{"compound": "In2CoSiO6", "space_group": "R3", "system": "keeping the CoIn2GeO6 lattice", "method": "r2SCAN", "mean distance to the nearest neighbour [Å]": 1.916, "mean distance from the Si site to its 6 nearest neighbours [Å]": 1.841}
{"compound": "ScTaS4", "space_group": "P2/m", "system": "+2.4% biaxial strain in the (100) plane, other dimensions held", "method": "HSE06+D3", "mean distance to the nearest neighbour [Å]": 2.463, "shortest distance from Ta to its first shell of neighbours [Å]": 2.420, "longest distance from Ta to its first shell of neighbours [Å]": 2.481}
{"compound": "Mg3ZnSTeSe2", "space_group": "Amm2", "system": "on the lattice of Cd3ZnSTeSe2", "method": "PBEsol", "mean distance to the nearest neighbour [Å]": 2.565, "mean distance from the Mg site to its 4 nearest neighbours [Å]": 2.636}
{"compound": "C18H14O2Se2", "space_group": "P-1", "system": "keeping the C18H14O2S2 lattice", "method": "HSE06+D3", "mean distance to the nearest neighbour [Å]": 1.171, "mean distance from the Se site to its 2 nearest neighbours [Å]": 1.860}
{"compound": "V5Te4", "space_group": "I4/m", "system": "[001], [110] shear strain component = +2.25%", "method": "PBEsol", "mean distance to the nearest neighbour [Å]": 2.620, "shortest distance from Te to its first shell of neighbours [Å]": 2.726, "longest distance from Te to its first shell of neighbours [Å]": 2.807}
{"compound": "Mo3Ru7", "space_group": "P-6m2", "system": "keeping the Ru7Co3 lattice", "method": "PBEsol", "mean distance to the nearest neighbour [Å]": 2.549, "mean distance from the Mo site to its 12 nearest neighbours [Å]": 2.616}
{"compound": "IrPtGe2Si2", "space_group": "R-3m", "system": "+2.4% biaxial strain in the (0001) plane, other dimensions held", "method": "r2SCAN", "mean distance to the nearest neighbour [Å]": 2.551, "shortest distance from Ge to its first shell of neighbours [Å]": 2.567, "longest distance from Ge to its first shell of neighbours [Å]": 2.578}
{"compound": "N", "space_group": "R-3c", "system": "at 0.5 GPa", "method": "HSE06+D3", "mean distance to the nearest neighbour [Å]": 1.102, "shortest distance from N to its first shell of neighbours [Å]": 1.101, "longest distance from N to its first shell of neighbours [Å]": 1.102}
{"compound": "ordered Cu2CdSi0.5Ge0.5S4", "space_group": "Amm2", "system": "keeping the Cu4Zn2SiGeS8 lattice", "method": "r2SCAN", "mean distance to the nearest neighbour [Å]": 2.223, "mean distance from the Cd site to its 4 nearest neighbours [Å]": 2.479}
{"compound": "Pb4CdS5", "space_group": "I4/mmm", "system": "keeping the CdPb4Se5 lattice", "method": "HSE06", "mean distance to the nearest neighbour [Å]": 2.654, "mean distance from the S site to its 6 nearest neighbours [Å]": 3.052}
{"compound": "RuSrTeO6", "space_group": "P312", "system": "-2.25% (0001) biaxial strain, out-of-plane dimension fixed", "method": "HSE06", "mean distance to the nearest neighbour [Å]": 1.983, "shortest distance from O to its first shell of neighbours [Å]": 1.912, "longest distance from O to its first shell of neighbours [Å]": 1.965}
{"compound": "BaRbP", "space_group": "F-43m", "system": "keeping the KBaP lattice", "method": "HSE06", "mean distance to the nearest neighbour [Å]": 3.304, "mean distance from the Rb site to its 4 nearest neighbours [Å]": 3.304}
{"compound": "HP-clinoenstatite MgSiO3", "system": "+2% (100) biaxial strain, out-of-plane dimension fixed", "method": "r2SCAN", "mean distance to the nearest neighbour [Å]": 1.710, "shortest distance from Mg to its first shell of neighbours [Å]": 2.020, "longest distance from Mg to its first shell of neighbours [Å]": 2.424}
{"compound": "baddeleyite-type TaNO", "system": "[001], [010] shear strain component = +0.75%", "method": "HSE06", "mean distance to the nearest neighbour [Å]": 2.022, "shortest distance from Ta to its first shell of neighbours [Å]": 2.007, "longest distance from Ta to its first shell of neighbours [Å]": 2.170}
{"compound": "GaFeU", "space_group": "P-62m", "system": "+2.4% strain along [0001], no Poisson relaxation", "method": "PBEsol", "mean distance to the nearest neighbour [Å]": 2.586, "shortest distance from Fe to its first shell of neighbours [Å]": 2.515, "longest distance from Fe to its first shell of neighbours [Å]": 2.776}
{"compound": "MnMoAs", "space_group": "P-43m", "system": "+1.5% strain along [110], no Poisson relaxation", "method": "r2SCAN", "mean distance to the nearest neighbour [Å]": 2.441, "shortest distance from Mn to its first shell of neighbours [Å]": 2.374, "longest distance from Mn to its first shell of neighbours [Å]": 2.566}